At the r2SCAN+D3(BJ)-ATM level, barium carbide in C2/m, No. 12 shows a volume per atom of 23 Å³/atom.
According to PET-OMAD-S (machine-learned potential), Na2K2SeTe in P4mm, No. 99 has an isotropic shear modulus μ (Hill approximation) of 10.60 GPa, an isotropic Young's modulus in the Voigt–Reuss–Hill (VRH) scheme of 26.70 GPa, an elastic constant C11 of 33.89 GPa, an elastic constant C12 of 5.84 GPa, an elastic constant C13 of 13.99 GPa and an elastic constant C33 of 31.45 GPa.
According to r2SCAN, Y2NS in R3m, No. 160 has a ρ_ab (phonon-limited, 300 K) of 43.53 μΩ-cm, a phonon-limited electrical resistivity ρ_c at room temperature of 194.4 μΩ-cm, a λ of 0.557 and an electron MFP at room temperature of 3.372 nm.
According to PBEsol, copper aluminum diselenide in P42/m, No. 84 (biaxially strained by +0.75% in the (001) plane) has an energy difference ΔE with respect to the unstrained lattice of 0.260 meV atom⁻¹ and an average in-plane stress (tensile positive) of 0.216 GPa.
According to MACE-MPA-0 (machine-learned potential), GaCoMn2 in P4mm, No. 99 has a volume per atom of 12 Å³/atom.
At the PBEsol level, Al5NbTi2 in Pmmm, No. 47 shows a bulk elastic modulus of 124 GPa.
At the PBEsol level, Ga4N3Sb in P3m1, No. 156 (with the lattice vectors of Ga4N3As) (remark: without LO-TO splitting) shows a highest-frequency Γ mode without LO–TO splitting of 657 1/cm.
According to vdW-DF3-opt1, Rh3WTi2 in P4/mmm, No. 123 has a density of states within about 0.2 eV of the Fermi energy of 0.895 states/eV per atom.
According to r2SCAN, ScSr2O3Cl in P4/nmm, No. 129 (uniaxial ε_[110] = +3%, ε_⊥ = 0) has an avg. NN distance r_NN of 2.297 Å, a shortest Cl nearest-neighbour distance of 2.968 Å and a maximum first-shell Cl–neighbour separation r_max of 3.677 Å.
According to PBEsol, W3P2N in R32, No. 155 has a bulk elastic modulus of 284 GPa.
At the r2SCAN+SOC level, Ga6AgLa in P4/mmm, No. 123 shows a volume per atom of 20 Å³/atom.
At the r2SCAN level, Zn2Ge in Fm-3m shows a ΔE_f of 0.1 eV atom⁻¹.